First-principles data

Within DFT (PBEsol), polar orthorhombic (Pca21) HfO2 with Gd on 12.5% of the cation sites and compensating vacancies on 3.12% of the O sites ((111) film at 0% biaxial strain, one quasi-random Hf28Gd4O62 cell, single domain, axis 1 the long one and 3 along the polarization as counted from fluorite) (remark: not checked against measurements) is found to have a stiffness matrix element C44 of 74 GPa, a stiffness matrix element C55 of 53 GPa and a stiffness matrix element C66 of 99 GPa.
Within DFT (r2SCAN), polar orthorhombic (Pca21) HfO2 with C on 1.56% of the anion sites and compensating vacancies on 1.56% of the O sites (stress-free, Hf32CO62 cell, single domain, axis 1 the long one and 3 along the polarization as counted from fluorite) (remark: not checked against measurements) is found to have a stiffness matrix element C44 of 89 GPa, a stiffness matrix element C55 of 83 GPa and a stiffness matrix element C66 of 119 GPa.
polar orthorhombic Hf0.75Zr0.25O2 with Ge substituting for 6.25% of the cations (fully relaxed (zero stress), one Hf23Zr7Ge2O64 SQS realization, single ferroelectric domain, Voigt axes 1 ∥ long lattice vector and 3 ∥ P counted from fluorite) was studied in DFT (r2SCAN) (remark: not checked against measurements), where its stiffness matrix element C44 equals 86 GPa, its stiffness matrix element C55 equals 55 GPa and its stiffness matrix element C66 equals 104 GPa.
Within hybrid DFT (HSE06), the polar Pca2₁ phase of Hf0.5Zr0.5O2 with 6.25 cat.% Al and H on 3.12% of anion sites (fully relaxed (zero stress), one Hf15Zr15Al2O62H2 SQS realization, single ferroelectric domain, Voigt axes 1 ∥ long lattice vector and 3 ∥ P counted from fluorite) (remark: not checked against measurements) is found to have a stiffness matrix element C44 of 87 GPa, a stiffness matrix element C55 of 68 GPa and a stiffness matrix element C66 of 109 GPa.